| formula | space group | theory | result |
|---|---|---|---|
| trigonal NiScIO6 | P-31c | r2SCAN | number of 3d electrons per nickel atom in filled states 8.2; barycentre of the filled part of the Ni 3d band referenced to the valence band edge E_v -1.58 eV; number of 3d electrons per scandium atom in filled states 1.1; barycentre of the filled part of the Sc 3d band referenced to the valence band edge E_v -3.24 eV; number of 5p electrons per iodine atom in filled states 1.4; barycentre of the filled part of the I 5p band referenced to the valence band edge E_v -6.75 eV |
| hexagonal La10Sb3Te3 | P-62m | r2SCAN+rVV10 | number of 5p electrons per antimony atom in filled states 3.6; DOS-weighted average of E − E_F over occupied Sb 5p states -2.54 eV; number of 5s electrons per tellurium atom in filled states 1.6; DOS-weighted average of E − E_F over occupied Te 5s states -12.09 eV; number of 5p electrons per tellurium atom in filled states 4.2; DOS-weighted average of E − E_F over occupied Te 5p states -3.99 eV |
| monoclinic Y6Ge2C | P2_1/c | r2SCAN | number of 2p electrons per carbon atom in filled states 3.4; DOS-weighted average of E − E_F over occupied C 2p states -2.35 eV |
| Ba3Zn6Si4TeO20 | C2/m | r2SCAN | number of 5p electrons per barium atom in filled states 5.9; barycentre of the filled part of the Ba 5p band referenced to the valence band edge E_v -10.94 eV; number of 3d electrons per zinc atom in filled states 9.9; barycentre of the filled part of the Zn 3d band referenced to the valence band edge E_v -4.23 eV; number of 3p electrons per silicon atom in filled states 0.9; barycentre of the filled part of the Si 3p band referenced to the valence band edge E_v -4.61 eV |
| orthorhombic HfZrAuN | Cmcm | r2SCAN | number of 2p electrons per nitrogen atom in filled states 4.1; DOS-weighted average of E − E_F over occupied N 2p states -5.30 eV |
| TaW2 | Fmmm | r2SCAN | number of 5d electrons per tantalum atom in filled states 4.1; DOS-weighted average of E − E_F over occupied Ta 5d states -2.12 eV; number of 5d electrons per tungsten atom in filled states 4.9; DOS-weighted average of E − E_F over occupied W 5d states -2.58 eV |
| Cu2NiSnS4 | P1 | r2SCAN | number of 5p electrons per tin atom in filled states 2.0; number of 3p electrons per sulfur atom in filled states 4.8; DOS-weighted average of E − E_F over occupied S 3p states -4.38 eV |
| ZnGaAl2 | P63/mmc | r2SCAN | number of 3p electrons per aluminum atom in filled states 2.3; DOS-weighted average of E − E_F over occupied Al 3p states -4.74 eV |
| monoclinic Rb3AuClF | P2_1/m | r2SCAN+rVV10 | number of 2p electrons per fluorine atom in filled states 5.9; barycentre of the filled part of the F 2p band referenced to the valence band edge E_v -2.29 eV |
| monoclinic Ti2VS4 | C2/m | r2SCAN | number of 3d electrons per titanium atom in filled states 2.8; DOS-weighted average of E − E_F over occupied Ti 3d states -3.00 eV; number of 3d electrons per vanadium atom in filled states 3.8; DOS-weighted average of E − E_F over occupied V 3d states -2.07 eV; number of 3p electrons per sulfur atom in filled states 4.7; DOS-weighted average of E − E_F over occupied S 3p states -4.34 eV |
| hexagonal Ti6AlSn | P-6m2 | r2SCAN | number of 5p electrons per tin atom in filled states 3.3; DOS-weighted average of E − E_F over occupied Sn 5p states -3.30 eV |
| orthorhombic Ba3Zn2Sn3 | Cmcm | r2SCAN | number of 5p electrons per tin atom in filled states 3.9; DOS-weighted average of E − E_F over occupied Sn 5p states -1.98 eV |
| rhombohedral HgSnI2 | R3m | r2SCAN+rVV10 | number of 5d electrons per mercury atom in filled states 10; barycentre of the filled part of the Hg 5d band referenced to the valence band edge E_v -4.99 eV; number of 5s electrons per tin atom in filled states 2.0; barycentre of the filled part of the Sn 5s band referenced to the valence band edge E_v -5.95 eV; number of 5p electrons per tin atom in filled states 1.7; number of 5p electrons per iodine atom in filled states 5.2 |
| Sr2La6Cu3IrO16 | C2/m | r2SCAN+U | number of 5d electrons per iridium atom in filled states 6.7; barycentre of the filled part of the Ir 5d band referenced to the valence band edge E_v -3.48 eV; number of 2p electrons per oxygen atom in filled states 4.9; barycentre of the filled part of the O 2p band referenced to the valence band edge E_v -3.11 eV |
| monoclinic LaRhIn | P2_1/m | r2SCAN | number of 5d electrons per lanthanum atom in filled states 2.1; DOS-weighted average of E − E_F over occupied La 5d states -2.32 eV; number of 4f electrons per lanthanum atom in filled states 0.2; DOS-weighted average of E − E_F over occupied La 4f states -1.61 eV; number of 4d electrons per rhodium atom in filled states 8.4; DOS-weighted average of E − E_F over occupied Rh 4d states -2.20 eV |
| tetragonal MnNi2InN | P4/mmm | r2SCAN | number of 3d electrons per manganese atom in filled states 5.6; DOS-weighted average of E − E_F over occupied Mn 3d states -3.16 eV; number of 3d electrons per nickel atom in filled states 8.8; DOS-weighted average of E − E_F over occupied Ni 3d states -2.05 eV; number of 5s electrons per indium atom in filled states 1.3; DOS-weighted average of E − E_F over occupied In 5s states -7.13 eV |
| CsK2Ga9 | I-4m2 | r2SCAN | number of 5p electrons per cesium atom in filled states 5.9; barycentre of the filled part of the Cs 5p band referenced to the valence band edge E_v -10.04 eV; number of 3p electrons per potassium atom in filled states 6.0; barycentre of the filled part of the K 3p band referenced to the valence band edge E_v -15.71 eV; number of 4s electrons per gallium atom in filled states 1.1; barycentre of the filled part of the Ga 4s band referenced to the valence band edge E_v -6.32 eV |
| tetragonal LaCoRhP2 | I-4m2 | r2SCAN | number of 4d electrons per rhodium atom in filled states 8.3; DOS-weighted average of E − E_F over occupied Rh 4d states -3.75 eV; number of 3p electrons per phosphorus atom in filled states 3.6; DOS-weighted average of E − E_F over occupied P 3p states -4.47 eV |
| rhombohedral ordered Ba0.75Ca0.25Pt2 | R3m | r2SCAN | number of 5p electrons per barium atom in filled states 5.9; DOS-weighted average of E − E_F over occupied Ba 5p states -13.50 eV; number of 5d electrons per platinum atom in filled states 9.2; DOS-weighted average of E − E_F over occupied Pt 5d states -3.09 eV |
| monoclinic ZrO2 (zirconium(IV) oxide) | C2/m | r2SCAN | number of 4d electrons per zirconium atom in filled states 1.7; barycentre of the filled part of the Zr 4d band referenced to the valence band edge E_v -2.82 eV; number of 2p electrons per oxygen atom in filled states 4.9; barycentre of the filled part of the O 2p band referenced to the valence band edge E_v -1.84 eV |
| cubic CoRuGaGe | F-43m | r2SCAN | number of 4p electrons per gallium atom in filled states 2.1; DOS-weighted average of E − E_F over occupied Ga 4p states -4.91 eV; number of 4s electrons per germanium atom in filled states 1.2; DOS-weighted average of E − E_F over occupied Ge 4s states -10.09 eV; number of 4p electrons per germanium atom in filled states 2.7; DOS-weighted average of E − E_F over occupied Ge 4p states -5.06 eV |
| rhombohedral Ba3BiO6 | R-3 | r2SCAN | number of 2p electrons per oxygen atom in filled states 5.1; DOS-weighted average of E − E_F over occupied O 2p states -1.22 eV |
| monoclinic Y4Pt2Ga5 | P2/m | r2SCAN | number of 4p electrons per gallium atom in filled states 2.2; DOS-weighted average of E − E_F over occupied Ga 4p states -2.51 eV |
| tetragonal PdPt2Cu9 | P4/mmm | r2SCAN | number of 4d electrons per palladium atom in filled states 9.5; DOS-weighted average of E − E_F over occupied Pd 4d states -2.95 eV; number of 5d electrons per platinum atom in filled states 9.3; DOS-weighted average of E − E_F over occupied Pt 5d states -3.15 eV; number of 3d electrons per copper atom in filled states 9.8; DOS-weighted average of E − E_F over occupied Cu 3d states -2.49 eV |
| monoclinic KLaSiS4 | P2_1 | r2SCAN+rVV10 | number of 3p electrons per potassium atom in filled states 6.0; barycentre of the filled part of the K 3p band referenced to the valence band edge E_v -12.72 eV; number of 5d electrons per lanthanum atom in filled states 1.7; number of 4f electrons per lanthanum atom in filled states 0.2; barycentre of the filled part of the La 4f band referenced to the valence band edge E_v -1.22 eV; number of 3p electrons per silicon atom in filled states 2.2 |
| BaRh3Ga2 | P6/mmm | r2SCAN | number of 5p electrons per barium atom in filled states 5.9; DOS-weighted average of E − E_F over occupied Ba 5p states -12.96 eV; number of 4d electrons per rhodium atom in filled states 8.5; DOS-weighted average of E − E_F over occupied Rh 4d states -1.99 eV; number of 4s electrons per gallium atom in filled states 1.2; DOS-weighted average of E − E_F over occupied Ga 4s states -6.78 eV |
| tetragonal Nb2NiOsSn2 | I-42d | r2SCAN | number of 4d electrons per niobium atom in filled states 4.2; barycentre of the filled part of the Nb 4d band referenced to the valence band edge E_v -2.20 eV; number of 3d electrons per nickel atom in filled states 8.8; barycentre of the filled part of the Ni 3d band referenced to the valence band edge E_v -2.41 eV; number of 5d electrons per osmium atom in filled states 7.1; barycentre of the filled part of the Os 5d band referenced to the valence band edge E_v -2.54 eV |
| La2Pd4AuAl3 | P-4m2 | r2SCAN | number of 5d electrons per lanthanum atom in filled states 2.0; DOS-weighted average of E − E_F over occupied La 5d states -2.52 eV; number of 4f electrons per lanthanum atom in filled states 0.2; DOS-weighted average of E − E_F over occupied La 4f states -2.00 eV; number of 4d electrons per palladium atom in filled states 9.3; DOS-weighted average of E − E_F over occupied Pd 4d states -3.51 eV |
| monoclinic VO(AsO4) (vanadyl arsenate) | Cc | r2SCAN | number of 3d electrons per vanadium atom in filled states 2.9; barycentre of the filled part of the V 3d band referenced to the valence band edge E_v -3.35 eV; number of 4s electrons per arsenic atom in filled states 0.5; barycentre of the filled part of the As 4s band referenced to the valence band edge E_v -8.55 eV; number of 4p electrons per arsenic atom in filled states 1.1; barycentre of the filled part of the As 4p band referenced to the valence band edge E_v -4.75 eV |
| orthorhombic Cu2MgSe2 | Pnnm | r2SCAN | number of 3d electrons per copper atom in filled states 9.8; barycentre of the filled part of the Cu 3d band referenced to the valence band edge E_v -2.35 eV; number of 4p electrons per selenium atom in filled states 5.1; barycentre of the filled part of the Se 4p band referenced to the valence band edge E_v -4.05 eV |
| In2UCl4F2 | C2/m | r2SCAN+rVV10 | number of 5f electrons per uranium atom in filled states 2.8; barycentre of the filled part of the U 5f band referenced to the valence band edge E_v -1.14 eV; number of 3p electrons per chlorine atom in filled states 5.3; barycentre of the filled part of the Cl 3p band referenced to the valence band edge E_v -3.47 eV; number of 2p electrons per fluorine atom in filled states 5.4; barycentre of the filled part of the F 2p band referenced to the valence band edge E_v -5.75 eV |
| MnTiNbSe4 | P1 | r2SCAN | number of 3d electrons per manganese atom in filled states 5.4; DOS-weighted average of E − E_F over occupied Mn 3d states -3.61 eV; number of 3d electrons per titanium atom in filled states 2.8; DOS-weighted average of E − E_F over occupied Ti 3d states -2.47 eV; number of 4d electrons per niobium atom in filled states 4.1; DOS-weighted average of E − E_F over occupied Nb 4d states -2.92 eV |